DFT results

| formula | system | method | remark | result |
|---|---|---|---|---|
| CH2 adsorbed on Ru(0001) precovered with 1.9 chd per nm² | 1.59 nm² cell, chd: 1,3-cyclohexadiene | rev-vdW-DF2 | this method missed its lab check on clean surfaces | energy of formation from CH₄(g) and H₂(g) 0.54 eV |
| atomic H adsorbed on Al/Ni-terminated NiAl(110) precovered with 12.8 H per nm² | 0.94 nm² cell | rev-vdW-DF2 | this method missed its lab check on clean surfaces | ΔEf (vs. H₂(g)) -0.02 eV; change in adsorption energy relative to the clean surface (positive = weaker binding) 0.28 eV |
| Ir(C2H4)2Cp adsorbed on Ir(211) precovered with 7.7 NH per nm² | slab area 1.82 × 10⁻¹⁴ cm² per cell | RPBE//rev-vdW-DF2 | the same calculation in rev-vdW-DF2 missed its lab check on clean surfaces | formation energy (against Ir(C2H4)2Cp(g)) 2.63 eV; change in adsorption energy relative to the clean surface (positive = weaker binding) 4.98 eV |
| CH₂OH on Rh(111) with 11.9 preadsorbed O atoms per nm² | slab area 1.01 × 10⁻¹⁴ cm² per cell | RPBE//rev-vdW-DF2 | the same calculation in rev-vdW-DF2 missed its lab check on clean surfaces; the layer rearranges into a higher form than its reference, and a lower one may exist | formation energy E_f with respect to gaseous CH₄, H₂O and H₂ 2.15 eV; change in adsorption energy relative to the clean surface (positive = weaker binding) 0.40 eV |